DFT results

formula & system & functional & mean bond length ⟨d(V–Cl)⟩ [Å] & mean bond length ⟨d(V–N)⟩ [Å] & mean bond length ⟨d(V–C)⟩ [Å] & shortest non-bonded C...H distance between molecules [Å] & shortest intermolecular d(H···H) [Å] & shortest intermolecular d(C···C) [Å] \\
\hline
solid V(iPr-amd)(C5Me5)Cl & molecular solid, space group: P21/c, formula units per primitive cell: 4 & rev-vdW-DF2 & 2.305 & 2.048 & 2.309 & 2.66 & 2.12 & 3.44 \\